Au₄CaSr [P6/mmm, no. 191] was studied in r²SCAN, where its average net Bader charge per Sr atom equals 1.48 e, its average net Bader charge per Ca atom equals 1.46 e and its average net Bader charge per Au atom equals -0.73 e.